First-principles data

PBEsol predicts that Ca4SnTe5 [I4/mmm] (at 3 GPa) has a mean atomic volume of 29 Å³ per atom.